Simulation summary

Cd substituting for Si in Ni3Si (space group Pm-3m) (1 in 8) was studied in HSE, where its ΔE_sub equals 3.03 eV.
Within r²SCAN+rVV10, the point defect Al(Si) (site 3 of 6) in rhombohedral GeSi3C (space group R3m) (1 out of 18) is found to have a ΔE_sub of 1.21 eV.
Within HSE, the point defect Mo(Ag) in orthorhombic AgCNS (1 out of 8) (remark: doubtful: the cell isn't fully relaxed) is found to have a ΔE_sub of 2.42 eV.
The point defect Al(Sn) (12-fold site) in monoclinic ZrTi6Sn4 (space group C2/m) (1 out of 12) was studied in HSE, where its ΔE_sub equals 0.63 eV.
Co substituting for Pt (4-fold site) in Ba2Pt3CuGe4 (space group C222) (1 in 9) was studied in optB88-vdW (remark: doubtful: it includes the strain energy of another functional's geometry), where its ΔE_sub equals 1.36 eV.
The point defect Bi(Sn) (next to 2 Ag and 5 Au) in orthorhombic Au7AgIn6Sn2 (space group Pmm2) (1 out of 4) was studied in r²SCAN+SOC (remark: doubtful: it includes the strain energy of another functional's geometry), where its ΔE_sub equals 0.40 eV.
Within r²SCAN, the point defect Hf(Y) in monoclinic KYSiS4 (space group P2_1) (1 out of 4) is found to have a ΔE_sub of 2.87 eV.
The point defect Hg(In) in alpha′-Ag3In (space group Pm-3m) (1 out of 8) was studied in LDA (remark: doubtful: it includes the strain energy of another functional's geometry), where its ΔE_sub equals 0.15 eV.
Within LDA, the point defect Pt(Pd) in rhombohedral SrMgPdAg (space group R3m) (1 out of 8) (remark: doubtful: it includes the strain energy of another functional's geometry) is found to have a ΔE_sub of -0.40 eV.
The point defect Co(Ru) (site 1 of 2) in tetragonal Ru4RhAl5 (space group P4/mmm) (1 out of 16) was studied in r²SCAN, where its ΔE_sub equals 0.37 eV.
Pt substituting for Cu in Sr2CuO3 (space group Immm) (1 in 5) was studied in HSE (remark: doubtful: it includes the strain energy of another functional's geometry), where its ΔE_sub equals -0.57 eV.
The point defect Na(In) in zinc-blende InP (1 out of 16) was studied in r²SCAN, where its ΔE_sub equals 2.50 eV.
Within r²SCAN, the point defect P(Bi) in tetragonal Ga2SbBi (space group P-4m2) (1 out of 8) is found to have a ΔE_sub of -0.60 eV.
Within r²SCAN+rVV10, the point defect Pb(Cr) in tetragonal CrN (space group I4/mmm) (1 out of 16) (remark: doubtful: it includes the strain energy of another functional's geometry) is found to have a ΔE_sub of 6.47 eV.
Within r²SCAN, the point defect Al(Ge) (site 5 of 6) in triclinic ordered Sn0.3125Ge0.375Si0.3125 (space group P1) (1 out of 12) is found to have a ΔE_sub of 0.02 eV.
Within MACE-MPA-0 (machine-learned potential), the point defect S(O) (site 3 of 3) in monoclinic Sr2Ir3O8 (space group C2/m) (1 out of 16) is found to have a ΔE_sub of 1.88 eV.